Simulation summary

| Formula | System | Functional | Remark | Height above the adsorbate-free surface's top heavy atom [Å] |
|---|---|---|---|---|
| amorphous Al₂O₃ bearing 7.2 OH groups per square nanometer | O atom (bonded to C and Hf; O-C 1.40 Å, O-Hf 1.93 Å) of intact adsorbed Hf(OiPr)4, coverage 0.45 per nm² | r2SCAN+rVV10 | one small patch, and a learned potential made the glass; the surface is metastable, as it has a lower form | 2.3 |